Calculated properties

r2SCAN gives Cd4 K1 P3 (space group #166) a shear modulus of 25 GPa and an elastic modulus of 64 GPa. r2SCAN gives ScVRe (space group Cmcm) a shear modulus of 41.8 GPa and an elastic modulus of 115 GPa. r2SCAN gives Cr1 La1 O4 Sr1 (space group #107) a shear modulus of 89 GPa and an elastic modulus of 224 GPa. r2SCAN predicts that Li2TiF6 (space group P42/mnm) has a shear modulus of 33.2 GPa and an elastic modulus of 83 GPa. r2SCAN predicts that Am1 P2 Ru2 (space group #139) has a shear modulus of 65 GPa and an elastic modulus of 158 GPa. r2SCAN+rVV10 predicts that As2 Ga4 O9 (space group #150) has a shear modulus of 34 GPa and an elastic modulus of 87 GPa. r2SCAN predicts that C4 Ni1 Sc3 (space group #71) has a shear modulus of 132 GPa and an elastic modulus of 320 GPa. r2SCAN gives Ni1 O6 W2 (space group #136) a shear modulus of 119 GPa and an elastic modulus of 306 GPa. r2SCAN+rVV10 gives BaMn(CO3)F2 (space group P63/m) a shear modulus of 36 GPa and an elastic modulus of 94 GPa. r2SCAN predicts that H1 N1 O2 Th2 (space group #115) has a shear modulus of 90 GPa and an elastic modulus of 230 GPa. PBE predicts that Ni1 Re1 (space group #187) has a shear modulus of 115 GPa and an elastic modulus of 305 GPa. r2SCAN gives Cu2 Ir1 Ru1 Zn4 (space group #38) a shear modulus of 55 GPa and an elastic modulus of 149 GPa. r2SCAN predicts that KSi2N3 (space group Cmc21) has a shear modulus of 134 GPa and an elastic modulus of 328 GPa. r2SCAN predicts that Cs2Mg3Sn3O10 (space group C2/m) has a shear modulus of 32 GPa and an elastic modulus of 83 GPa. r2SCAN predicts that BeAl2TiO6 (space group P-1) has a shear modulus of 142.6 GPa and an elastic modulus of 354 GPa. r2SCAN+U predicts that F15 Hf2 Sc1 V2 (space group #161) has a shear modulus of 18.6 GPa and an elastic modulus of 32 GPa.